DFT results

At the r²SCAN level, a neutral vacant Rh site (Va(Rh)) in V₆RhGa intermetallic (Pm-3, cubic) (calculated in a cell of 32 atoms) shows a density of states within about 0.4 eV of the Fermi level of 1.105 states/eV per atom.

At the SevenNet-0 (machine-learned potential) level, iron aluminum germanide (Fe₃Al₂Ge) (P6₃/mmc, hexagonal) shows a lowest optical phonon at the zone centre (negative if imaginary) of 83.07 cm⁻¹.

According to PBEsol, the (010) facet of Sc₃SiSe₂ (Immm, orthorhombic) (t_film = 10.8 Å) has a density of states within about 0.2 eV of the Fermi level of 0.302 states/eV per atom.

According to r²SCAN+rVV10, C substituting for Se (C(Se)) in hexagonal ZnSe (sublattice concentration 1/18) has a substitution energy of 6.0 eV.

At the r²SCAN level, Ba₃SrPt₄In₈ intermetallic (Cm, monoclinic) (remark: doubtful: it includes the strain energy of another functional's geometry) shows a formation energy of -0.8 eV per atom.

At the r²SCAN-L level, a neutral Al interstitial (Alᵢ) in Ti₂AlSn intermetallic (P4/mmm, tetragonal) (calculated in a cell of 32 atoms) shows a density of states within about 0.4 eV of the Fermi level of 0.731 states/eV per atom.

According to optB88-vdW, Ba substituting for K (Ba(K)) (next to 3 As, 6 K and 1 P) in ZnK₄AsP (R3m, rhombohedral) (sublattice concentration 1/16) (remark: doubtful: it includes the strain energy of another functional's geometry) has a substitution energy of -0.1 eV.

According to r²SCAN+rVV10, a 2D slab of Ge₈S₃Se₃Te₂ (Cm, monoclinic) (number of layers: 2) (remark: doubtful) has an ionization energy of 4.6 eV.

According to HSE06, the (100) facet of BaH₂TeO₂F₄ (Pmn2₁, orthorhombic) (t_film = 12.3 Å) has a surface energy of 0.2 J/m².

At the r²SCAN level, a 2D slab of Mo₂SeTe₃ (P2/m, monoclinic) (number of layers: 4) shows an electron affinity of 4.2 eV.

At the PBEsol level, Ti₂Ni₃Cu₃ intermetallic (R32, rhombohedral) shows a lowest optical phonon at the zone centre (negative if imaginary) of 80.75 cm⁻¹.

According to r²SCAN, Sn₂Zn₂AsSb₃ (C2, monoclinic) has a formation energy of -0.1 eV per atom.

At the WC level, the (101) surface of Y4Ag (I4/mmm) (6.9 Å film) shows a calculated band gap of 0.0 eV.

According to PBEsol, the (110) surface of Ta3Nb4Mn (P4/mmm) (9.1 Å film) has a surface energy of 2.5 J/m².

According to AM05, Au substituting for Sn in NiAs-type PtSn (P63/mmc) (1 in 16) has a density of states within about 0.4 eV of the Fermi level of 0.362 states/eV per atom.

According to r²SCAN, Ga substituting for Al (Ga(Al)) in Ti₃Mo₃PtAl intermetallic (R3, rhombohedral) (sublattice concentration 1/4) has a density of states within about 0.4 eV of the Fermi level of 0.875 states/eV per atom.

At the PBEsol level, lanthanum cobalt copper carbide (La₂CoCuC) (P4/mmm, tetragonal) shows a density of states within about 0.4 eV of the Fermi level of 0.620 states/eV per atom.

According to r²SCAN, the (001) facet of strontium palladium silicide (SrPd₄Si₂) (P4₂/mnm, tetragonal) (t_film = 5.6 Å) has a mean distance to the nearest neighbour of 2.520 Å, a distance between the film's outermost nuclei of 4.398 Å and a shortest distance between two atoms of 2.418 Å.

According to TASK, the (10-10) surface of CaSn2Te3 (P-3m1) (3.9 Å film) has an electron affinity of 3.6 eV.

According to MS-B86bl, neutral antisite B on the Ga sublattice (B(Ga)) (3-fold site) in GaB₃N₂P₂ (Cm, monoclinic) (calculated in a cell of 32 atoms) has a density of states within about 0.4 eV of the Fermi level of 0.114 states/eV per atom.

At the r²SCAN level, lutetium bismuth oxide (LuBiO₄) (P2/c, monoclinic) (remark: doubtful: it includes the strain energy of another functional's geometry) shows a formation energy of -2.2 eV per atom.

According to HSE06, Si substituting for As (Si(As)) in InTa₄C₂As (P-6m2, hexagonal) (sublattice concentration 1/4) has a density of states within about 0.4 eV of the Fermi level of 0.323 states/eV per atom.

At the PBEsol level, Hf substituting for U (Hf(U)) in UTl₃ intermetallic (Pm-3m, cubic) (sublattice concentration 1/8) shows a lattice constant a of 4.640 Å, a mean distance from the doped site to its 12 nearest neighbours of 3.253 Å and a change in volume per atom of -0.995 %.

At the PBEsol level, In substituting for Ga in Mn2Zn5Ga (Pbam) (1 in 4) shows a lattice constant a of 5.351 Å, a lattice constant b of 10.70 Å, a lattice constant c of 3.737 Å, a mean distance from the doped site to its 12 nearest neighbours of 2.726 Å and a change in volume per atom of 1.833 %.